DFT results

At the r2SCAN+rVV10 level, CaAl2P2 (space group R-3m) shows a mean electron mass of 0.38 electron masses.
At the r2SCAN+rVV10 level, SrHgO2 (space group R-3m) shows a mean electron mass of 0.61 electron masses.
At the DFT (r2SCAN) level, LiReO4 (space group P-421m) shows a mean electron mass of 3.99 electron masses.
At the r2SCAN+D4 level, Ga3AsSe2 (space group P3m1) shows a mean electron mass of 0.13 electron masses.
According to DFT (r2SCAN), alpha-SnSe (space group Pnma) has a mean electron mass of 0.28 electron masses.
At the r2SCAN+rVV10 level, BaAg2Te2 (space group Pnma) shows a mean electron mass of 0.49 electron masses.
According to r2SCAN+rVV10, Si7PH7 (space group Pm) has a mean electron mass of 0.39 electron masses.
At the DFT (r2SCAN) level, LaCd2SbO6 (space group P21) shows a mean electron mass of 0.32 electron masses.